CsRbThSrS4 in P2/m
functional: mBEEF
remark: doubtful
mh* (harmonic average over directions): 1.429 m₀

Lu2O2Te in P-3m1
functional: HSE06
computed minimum direct band gap: 1.144 eV

TiNb in Fd-3m
functional: RPA@r2SCAN
remark: doubtful: it includes the strain energy of another functional's geometry
formation energy per atom: 0.07 eV atom⁻¹

InGa2Al2N5 in R3m
functional: PBEsol
formation energy per atom: -0.75 eV atom⁻¹

PtRhCuAl in P42/mmc
functional: PBEsol
formation energy per atom: -0.62 eV atom⁻¹

VMo7 in P4/mmm
functional: r2SCAN+SOC
mean atomic volume: 15.3 A^3/atom

Sr4Sb2O in I4mm, (001) biaxial strain, ε = +2.4%
functional: PBEsol
remark: without LO-TO splitting
highest phonon wavenumber at q = 0 (without LO–TO splitting): 260 cm^-1

LaCoSi3 in Fmm2
functional: r2SCAN+rVV10
computed bandgap: 0.00 eV

Mg2Pb3S5 in R-3m, +1% uniaxial strain along [1-100]
functional: r²SCAN
lattice parameter a: 4.006 angstrom
unit-cell parameter c: 50.06 angstrom
density ρ: 5.986 g cm⁻³
mean nearest-neighbor separation: 2.809 angstrom
shortest center-to-vertex distance in the S coordination polyhedron: 2.676 angstrom
first-shell S bond distance (max.): 2.974 angstrom

CaCu2SiS4 in I-42m, uniaxial strain ε = -0.8% along [100]
functional: HSE06
computed bandgap: 3.11 eV

FrRbAg2Te2 in P-3m1, P = 3 GPa
functional: HISS
mean atomic volume: 33.2 A^3/atom

Ga4CO4 in Cmc2_1
functional: vdW-DF2
computed bandgap: 2.09 eV

Ta4Cr in R-3m
functional: r²SCAN
remark: without LO-TO splitting
highest phonon wavenumber at q = 0 (without LO–TO splitting): 228 cm^-1

MgCd4Se2Te3 in R3m
functional: PET-OMat-S (machine-learned potential)
C44: 11.48 GPa
VRH Poisson's ratio: 0.340
aggregate compressional wave velocity VP: 3.312 km/s
speed of sound (shear waves, polycrystal): 1.630 km/s
Debye temperature from elastic wave velocities: 169.3 K

Ge2Si in I4_1/amd, (110) biaxial strain, ε∥ = +2%, ε⊥ = 0
functional: PET-MAD-S 1.6 (machine-learned potential)
E_strain: 8.710 meV atom⁻¹
average in-plane normal stress (+ tensile, − compressive): 3.048 GPa

AuIn2SbTe2 in I-4m2
functional: PBEsol
bulk modulus: 47 GPa